First-principles data

1. H2S adsorbed on the clean IrO2(110) surface, associative (non-dissociative) adsorption at 0.83 nm⁻²: vdW-DF2 (remark: the thin slab distorts; at best metastable, as a reacted form is lower in r2SCAN+rVV10) shortest bond from adsorbate S to surface Ir 2.41 Å
2. EtSH adsorbed on Ir(111), with a quarter layer of O in fcc hollows (2×2), associative (non-dissociative) adsorption at 0.98 nm⁻²: vdW-DF2 shortest bond from adsorbate S to surface Ir 2.45 Å